Simulation summary

| formula | symmetry | system | method | result |
|---|---|---|---|---|
| ilmenite-type Cl3MnNa | - | - | HISS | lowest optical phonon at the zone centre (negative if imaginary) 87.77 cm⁻¹ |
| Ba2Bi3PZn4 | C222 | (001) biaxial strain, ε = +3% | GGA-PBEsol | lowest optical phonon at the zone centre (negative if imaginary) 29.09 cm⁻¹ |
| La4SSe5 | Pm | - | GGA-PBEsol | lowest optical phonon at the zone centre (negative if imaginary) 54.26 cm⁻¹ |
| PtS2Se2Ti | P-3m1 | under 1.5 GPa pressure | r2SCAN+D3(BJ) | lowest optical phonon at the zone centre (negative if imaginary) 39.58 cm⁻¹ |
| BaMgO2 | P4/nmm | at 4 GPa | GGA-PBEsol | lowest optical phonon at the zone centre (negative if imaginary) 86.40 cm⁻¹ |
| Cd8S6SeTe | Pm | at the lattice parameters of Hg8S6TeSe | GGA-PBEsol | lowest optical phonon at the zone centre (negative if imaginary) 37.34 cm⁻¹ |
| Al3N4Sc | P3m1 | (0001) biaxial strain, ε = -0.5% | GGA-PBEsol | lowest optical phonon at the zone centre (negative if imaginary) 115.8 cm⁻¹; mean lattice thermal conductivity at 300 K 91.81 W/(m K); lattice thermal conductivity across the c axis at 300 K 117.0 W/(m K); lattice thermal conductivity along the c axis at 300 K 41.38 W/(m K); mean lattice thermal conductivity at 300 K with a single isotope of each element 91.88 W/(m K) |
| MoPdV2 | P4/nmm | - | MACE-MPA-0 (machine-learned potential) | lowest optical phonon at the zone centre (negative if imaginary) 67.42 cm⁻¹ |